DFT results

| Formula | System | Functional | Remark | Result |
|---|---|---|---|---|
| the reaction CH3OH* → CH2OH* + H* on Ir(111) precovered with 9.7 O per nm² | 1.03 nm² cell | rev-vdW-DF2 | the barrier may be too high, as the path starts above the reactants' lowest state; the layer rearranges into a higher form than its reference, and a lower one may exist; the search may have missed a lower arrangement of the layer | C-H distance in the transition state (breaking bond) 1.75 Å; magnitude of the transition state's imaginary frequency (rigid slab) 648 cm-1; net Bader charge on the adsorbate in the transition state 0.29 e; zero-point correction to the forward barrier -0.16 eV |
| reaction chd* → cyclo[CH2CHCHCHCHCH]* + H* on Ru(0001) precovered with 1.3 dmpd per nm² | 1.59 nm² cell, chd: 1,3-cyclohexadiene, dmpd: 2,4-dimethylpentadienyl | rev-vdW-DF2 | - | C-H distance in the transition state (breaking bond) 1.34 Å; magnitude of the transition state's imaginary frequency (rigid slab) 257 cm-1; net Bader charge on the adsorbate in the transition state -0.46 e; zero-point correction to the forward barrier -0.11 eV |
| reaction Pt(CH3)2(CO)2* → Pt(CH2)(CH3)(CO)2* + H* on Si-terminated PtSi(011) (axes b < a < c) precovered with 3.8 N(CH3)2 per nm² | surface cell area 1.58 nm² | rev-vdW-DF2 | - | C-H distance in the transition state (breaking bond) 1.49 Å; magnitude of the transition state's imaginary frequency (rigid slab) 1184 cm-1; net Bader charge on the adsorbate in the transition state -1.34 e; zero-point correction to the forward barrier -0.19 eV |
| reaction Ni(CH2CHCH2)(Cp)* → Ni(CH2CHCH)(Cp)* + H* on Ni/Si-terminated NiSi(111) precovered with 3.5 CH3 per nm² | surface cell area 1.16 nm² | rev-vdW-DF2 | the layer rearranges into a higher form than its reference, and a lower one may exist; DFT didn't follow the whole path | C-H distance in the transition state (breaking bond) 1.60 Å; magnitude of the transition state's imaginary frequency (rigid slab) 947 cm-1; net Bader charge on the adsorbate in the transition state -1.50 e |
| CHCHCCHCHCHO* + O* → CHCHCCHCHCO* + OH* step on the (100) surface of Rh | - | rev-vdW-DF2 | - | C-H distance in the transition state (breaking bond) 1.43 Å; H-O distance in the transition state (forming bond) 1.21 Å; magnitude of the transition state's imaginary frequency (rigid slab) 1439 cm-1; net Bader charge on the adsorbate in the transition state -1.39 e; zero-point correction to the forward barrier -0.11 eV |
| reaction Ni(EtCp)2* → Ni(cyclo[C(CHCH3)CHCHCHCH])(EtCp)* + H* on Al/Ni-terminated NiAl(110) precovered with 2.4 (EtCp) per nm² | surface cell area 1.64 nm² | rev-vdW-DF2 | the barrier may be too high, as the path starts above the reactants' lowest state; the layer rearranges into a higher form than its reference, and a lower one may exist; the search may have missed a lower arrangement of the layer | C-H distance in the transition state (breaking bond) 1.72 Å; magnitude of the transition state's imaginary frequency (rigid slab) 1002 cm-1; net Bader charge on the adsorbate in the transition state -0.11 e; zero-point correction to the forward barrier -0.19 eV |
| reaction MoCp(CO)2(NO)* → Mo(cyclo[CCHCHCHCH])(CO)2(NO)* + H* on Mo(110) precovered with 6.8 O per nm² | surface cell area 1.75 nm² | rev-vdW-DF2 | the barrier may be too high, as the path starts above the reactants' lowest state | C-H distance in the transition state (breaking bond) 1.50 Å; magnitude of the transition state's imaginary frequency (rigid slab) 1033 cm-1; net Bader charge on the adsorbate in the transition state -2.32 e; zero-point correction to the forward barrier -0.19 eV |